DFT results

Formula & Symmetry & Method & E$_{f}$ [eV/atom] \\
\hline
Al$_{9}$Ga$_{2}$AuTi$_{4}$ & I4/mmm, #139 & r²SCAN & -0.47 \\
AlNiLiO$_{4}$ & P4$_{1}$22, #91 & r2SCAN+U & -2.10 \\
ordered Ta$_{0.5}$Nb$_{0.5}$C & P6$_{3}$/mmc, #194 & r²SCAN & -0.62 \\
TaSr$_{2}$O$_{4}$Cl & Pbcm, #57 & r²SCAN & -3.18 \\
InGaO3 & Pna21 & r²SCAN & -1.93 \\
Zr25Te48 & P3 & r²SCAN & -1.04 \\
Co$_{4}$YB$_{4}$ & P4$_{2}$/n, #86 & r²SCAN & -0.44 \\
ThCeO$_{4}$ & Cmmm, #65 & HSE06 & -3.57 \\
Ac$_{2}$C$_{3}$ & I$\bar{4}$3d, #220 & r²SCAN & -0.14 \\
ordered Ta$_{0.5}$Nb$_{0.5}$B$_{2}$ & P6/mmm, #191 & r²SCAN & -0.72 \\
α-Y$_{2}$Si$_{2}$O$_{7}$ & P$\bar{1}$, #2 & r2SCAN+rVV10 & -3.50 \\
Na4MgMoN4 & I222 & r²SCAN & -0.53 \\
GaRhNb$_{6}$ & Pm$\bar{3}$, #200 & r²SCAN & -0.29 \\
Al$_{4}$Ni$_{9}$Si$_{12}$ & F$\bar{4}$3m, #216 & r²SCAN & -0.45 \\
LaAlI6 & P-1 & r²SCAN & -1.27 \\
Ti$_{4}$C$_{3}$N & C2/m, #12 & r²SCAN & -1.25 \\